{"formula": "GaF₃ (01-12) facet at its site of sixfold coordination", "case": "reaction Ga* + 3 F* + 2 C2H6(g) → Ga vacancy + GaF(C2H5)2(g) + 2 HF(g) at a top Ga atom (originally bonded to 6 F), 2.01 nm² cell", "xc": "rev-vdW-DF2//r2SCAN+rVV10", "remark": "r2SCAN+rVV10 missed its lab check on which materials etch", "overall reaction energy per atom removed [eV]": 5.21}
{"formula": "F-terminated m-ZrO₂(-111) (18.0 F nm⁻²)", "case": "reaction Zr* + 4 F* + 4 NH3(g) → Zr vacancy + Zr(NH2)4(g) + 4 HF(g) at a top Zr atom (originally bonded to 6 F; already out on the surface, 6.4 Å from its lattice site), in a rebuilt form of the surface, 1.33 nm² cell", "xc": "RPBE//r2SCAN+rVV10", "remark": "r2SCAN+rVV10 missed its lab check on which materials etch; the surface has many rebuilt forms, and lower ones may exist; the surface is metastable, as it has a lower form", "overall reaction energy per atom removed [eV]": 6.18}
{"formula": "bulk BaF2", "sg": "Fm-3m", "case": "etch reaction BaF2(s) + 2 H2(g) → BaH2(g) + 2 HF(g)", "xc": "r2SCAN+rVV10", "overall reaction energy per atom removed [eV]": 8.91}
{"formula": "clean hexagonal La₂O₃(0001) surface", "case": "reaction La* + 3 HCl(g) + CO(g) → La vacancy holding 3 H + LaCl3(CO)(g) at a top La atom (originally bonded to 6 O), 1.20 nm² cell", "xc": "r2SCAN+rVV10", "remark": "not checked against measurements", "overall reaction energy per atom removed [eV]": -1.53}
{"formula": "(101) facet of anatase TiO₂, fluorinated with 10.3 F per nm²", "case": "reaction Ti* + 4 F* + Ga(NMe2)3(g) → Ti vacancy + TiF3(NMe2)(g) + GaF(NMe2)2(g) at a top Ti atom (originally bonded to 4 O and 2 F), 1.16 nm² cell", "xc": "ωB97M-V//r2SCAN+rVV10", "remark": "r2SCAN+rVV10 missed its lab check on which materials etch", "overall reaction energy per atom removed [eV]": 3.69}
{"formula": "α-PdCl₂(110) surface", "case": "reaction Pd* + 2 Cl* + 2 CH3CN(g) → Pd vacancy + PdCl2(CH3CN)2(g) at a top Pd atom (originally bonded to 4 Cl), 1.55 nm² cell", "xc": "r2SCAN+rVV10", "remark": "not checked against measurements", "overall reaction energy per atom removed [eV]": 2.39}
{"formula": "CoCl₂(s)", "sg": "R-3m", "case": "etch reaction CoCl2(s) + 2 H2O(g) → Co(OH)2(g) + 2 HCl(g)", "xc": "RPBE//r2SCAN+rVV10", "remark": "only r2SCAN+rVV10 has a lab check's verdict", "overall reaction energy per atom removed [eV]": 2.35}
{"formula": "surface-fluorinated bixbyite In₂O₃(111) (F coverage: 3.4 atoms/nm²)", "case": "reaction In* + 3 F* + Hdmae(g) → In vacancy + InF2(dmae)(g) + HF(g) (dmae = 2-dimethylaminoethoxide) at a top In atom (originally bonded to 3 O and 3 F), 1.78 nm² cell", "xc": "r2SCAN+rVV10", "remark": "this method missed its lab check on which materials etch", "overall reaction energy per atom removed [eV]": 5.74}
{"formula": "ScF₃(100) slab at its fivefold-coordinated site", "case": "reaction Sc* + 3 F* + 2 H2O(g) → Sc vacancy + ScF(OH)2(g) + 2 HF(g) at a top Sc atom (originally bonded to 5 F), 1.62 nm² cell", "xc": "ωB97M-V//r2SCAN+rVV10", "remark": "r2SCAN+rVV10 missed its lab check on which materials etch; includes a rearrangement of the surface; the vacancy's form may be peculiar to r2SCAN+rVV10", "overall reaction energy per atom removed [eV]": 6.60}
{"formula": "CaF2(111)", "case": "reaction Ca* + 2 F* + CH3OH(g) → Ca vacancy + CaF(OCH3)(g) + HF(g) at a top Ca atom (originally bonded to 7 F), 1.52 nm² cell", "xc": "ωB97M-V//r2SCAN+rVV10", "remark": "r2SCAN+rVV10 missed its lab check on which materials etch", "overall reaction energy per atom removed [eV]": 7.31}
{"formula": "fluorinated (110)-oriented rutile SnO₂ with a surface fluorine concentration of 9.3 atoms nm⁻²", "case": "reaction Sn* + 4 F* + NH3(g) → Sn vacancy + SnF3(NH2)(g) + HF(g) at a top Sn atom (originally bonded to 5 O and 1 F), 1.29 nm² cell", "xc": "RPBE//r2SCAN+rVV10", "remark": "r2SCAN+rVV10 missed its lab check on which materials etch; sensitive to the slab's thickness", "overall reaction energy per atom removed [eV]": 2.99}
{"formula": "clean bixbyite Sc₂O₃(111)", "case": "reaction Sc* + 3 CH3OH(g) → Sc vacancy holding 3 H + Sc(OCH3)3(g) at a top Sc atom (originally bonded to 5 O), 1.67 nm² cell", "xc": "RPBE//r2SCAN+rVV10", "remark": "r2SCAN+rVV10 missed its lab check on which materials etch", "overall reaction energy per atom removed [eV]": 0.98}